Calculated properties

Bi2Co2O5 (I-4) | r2SCAN+U+rVV10 | density 7.47 g/cm3 | decomposition energy ΔE_d (compound minus competing phases) 132 meV per atom
Na4WO5 (C2/m) | r2SCAN | density 4.98 g/cm3 | decomposition energy ΔE_d (compound minus competing phases) 6 meV per atom | atomisation energy per atom 4.82 eV atom⁻¹
C6 Ga3 Nb1 (Pm-3m) | r2SCAN | density 3.49 g/cm3 | decomposition energy ΔE_d (compound minus competing phases) 1084 meV per atom | atomisation energy per atom 5.12 eV atom⁻¹ | electronic density of states at the Fermi level N(E_F) 0.26 per eV per atom
Al2 O5 Rh1 (C2/c) | r2SCAN | density 5.37 g/cm3 | decomposition energy ΔE_d (compound minus competing phases) 55 meV per atom | atomisation energy per atom 5.72 eV atom⁻¹
Ni1 Sb2 Te5 (P1) | r2SCAN+rVV10 | density 6.55 g/cm3 | decomposition energy ΔE_d (compound minus competing phases) 46 meV per atom | atomisation energy per atom 3.00 eV atom⁻¹ | electronic density of states at the Fermi level N(E_F) 0.18 per eV per atom
Ag1 As1 Se3 (C2/m) | r2SCAN+rVV10 | density 5.78 g/cm3 | decomposition energy ΔE_d (compound minus competing phases) 102 meV per atom | atomisation energy per atom 2.88 eV atom⁻¹
Ge1 La1 O6 P1 (P21) | r2SCAN+rVV10 | density 4.84 g/cm3 | decomposition energy ΔE_d (compound minus competing phases) 182 meV per atom | atomisation energy per atom 5.90 eV atom⁻¹
GeSe3S (P31) | r2SCAN+rVV10 | density 4.02 g/cm3 | decomposition energy ΔE_d (compound minus competing phases) 45 meV per atom | atomisation energy per atom 3.21 eV atom⁻¹
Ca1 Cu3 Mn1 O12 Tc3 (R-3) | r2SCAN+U | density 6.23 g/cm3 | electronic density of states at the Fermi level N(E_F) 0.102 per eV per atom
Ag1 Bi1 O4 Ru1 (P-1) | r2SCAN+rVV10 | density 8.49 g/cm3 | decomposition energy ΔE_d (compound minus competing phases) 98 meV per atom | atomisation energy per atom 4.39 eV atom⁻¹ | electronic density of states at the Fermi level N(E_F) 0.29 per eV per atom
Ba1 In1 Ni1 O4 (P2/m) | r2SCAN+U | density 4.87 g/cm3 | decomposition energy ΔE_d (compound minus competing phases) 262 meV per atom
Sn1 Ti2 (P63/mmc) | r2SCAN | density 6.52 g/cm3 | decomposition energy ΔE_d (compound minus competing phases) 13 meV per atom | atomisation energy per atom 4.58 eV atom⁻¹ | electronic density of states at the Fermi level N(E_F) 0.26 per eV per atom
As1 Co1 Rh1 (Pnma) | r2SCAN | density 9.42 g/cm3 | decomposition energy ΔE_d (compound minus competing phases) 191 meV per atom | atomisation energy per atom 4.52 eV atom⁻¹ | electronic density of states at the Fermi level N(E_F) 0.36 per eV per atom
Cl2 Pb5 Se4 (C2/m) | r2SCAN+rVV10 | density 6.98 g/cm3 | decomposition energy ΔE_d (compound minus competing phases) 53 meV per atom | atomisation energy per atom 3.46 eV atom⁻¹
B2 Co4 Ta1 W1 (P21/m) | r2SCAN | density 12.27 g/cm3 | decomposition energy ΔE_d (compound minus competing phases) 66 meV per atom | atomisation energy per atom 6.20 eV atom⁻¹ | electronic density of states at the Fermi level N(E_F) 0.47 per eV per atom
Cr1 Fe5 Li6 Ni3 O15 (P-1) | r2SCAN+U | density 4.84 g/cm3 | decomposition energy ΔE_d (compound minus competing phases) 33 meV per atom